Simulation summary

HISS predicts that orthorhombic Au3Ag in Cmmm, orthorhombic has a cell volume per atom of 17.5 Å³/atom.
DFT-PBEsol gives Au6AgIn2 in P42/mnm a cell volume per atom of 17.7 Å³/atom.
DFT-PBEsol gives Cs2TlVSe4 in I-42m a cell volume per atom of 34.0 Å³/atom.
MACE-MPA-0 (machine-learned potential) predicts that tetragonal Nb2Ru3Al in P4/mmm, tetragonal has a cell volume per atom of 15.2 Å³/atom.